compound	space group	case	theory	remark	result
clean GaAs(001)-c(4×4)α	-	reaction In(CH3)3(g) → In(CH3)2* + CH3* (dissociative adsorption; In(CH3)2 goes to the As atom and CH3 to the Ga atom) at the two atoms of one dimer (bare Ga and bare As), the dimer is the middle one of its block, 1.28 nm² cell	HSE06-D3(BJ)//r2SCAN+rVV10	not checked against measurements	reaction energy (from the separated reactants to the product) -2.08 eV
wurtzite GaN	P6_3mc	Ir_i defect, lowest-energy configuration for each charge state	HSE	not checked against measurements	relaxation volume (charge +3, Fermi level at the valence band top) 16.4 Å³; relaxation volume (charge +3, Fermi level at the conduction band bottom) 34.7 Å³; slope of the formation energy with tensile biaxial strain in the (001) plane (charge +3, Fermi level at the valence band top) -462 meV/%; slope of the formation energy with tensile strain under uniaxial stress along [100] (charge +3, Fermi level at the valence band top) -157 meV/%
SiCl3CH3* decomposition to CH3* and SiCl3* over the Si-terminated (210) facet of HfSi (lattice parameters ordered b < c < a)	-	-	RPBE//rev-vdW-DF2	only an estimate, as no saddle converged; the reactant is unbound in this method, so this means little	activation barrier from the adsorbed reactant 1.45 eV
InGaZnO4	P2/m	Al on Ga's site next to Al on Zn's site, Ga and Zn ordered in rows, charge +1, atom: O with 2 Al at 1.80 to 1.83 Å and 1 Zn at 2.03 Å, 1.8 Å from the defect	HSE06 ΔSCF on r2SCAN geometries	such values missed their lab check	core-level O 1s binding-energy shift (relative to the same site in the perfect crystal) 0.64 eV; core-level O 1s binding-energy shift (relative to the mean over O's sites in the perfect crystal) 0.71 eV
methylated amorphous SiO2 (a model of SiOCH), with 2.8 Si-CH3 and 1.4 OH per nm², carrying the product of O-H* + Mo(NtBu)2(NMe2)2 → O-Mo(NtBu)2(NMe2)* + HNMe2	-	reaction Mo(NtBu)2(NMe2)* + H2 → MoH(NtBu)(NHtBu)(NMe2)*, 1.45 nm² of surface per supercell	r2SCAN+rVV10	one patch of a glass that a learned potential made; the reference surface relaxed to a lower form; the slab may have a lower form	H-N distance at the transition state (a bond that the reaction forms) 1.30 Å; Mo-H distance at the transition state (a bond that the reaction forms) 1.85 Å; H-H distance at the transition state (a bond that the reaction breaks) 1.11 Å; lower bound on the transition state's imaginary frequency 1218 cm-1
gaseous SnHEt3	-	name: triethylhydridotin	ωB97M-V//ωB97X-D3(BJ)	not checked against measurements	vertical ionization energy 9.08 eV; adiabatic ionization energy 8.19 eV
alpha-quartz GeO2	-	Va_Ge defect, lowest-energy configuration for each charge state	r²SCAN	depends on the cell's size; not checked against measurements	pressure coefficient of the transition level's height above the valence band (0/-2) -89 meV/GPa; pressure coefficient of the transition level's depth below the conduction band (0/-2) 130 meV/GPa
short-circuited Pt(111)/wurtzite Al0.67Sc0.33N(0001)/Pt(111) capacitor	-	8 cation planes thick, ordered alloy with zigzag chains of the rarer cation, fcc Pt strained to fit the film, abrupt single-domain model, with Mg in place of all the outermost cations at its top interface, polarized away from the top interface, at the interface that the polarization points away from	r2SCAN+rVV10	not checked against measurements	distance from the film's outermost cations to the electrode's first plane 2.51 Å; buckling of the electrode's first plane 0.02 Å; Bader charge of the nearer half of the electrode 3.00 e/nm²; mean Bader charge of the film's outermost N -1.45 e; greatest height of the film's N beyond its outermost cations 1.23 Å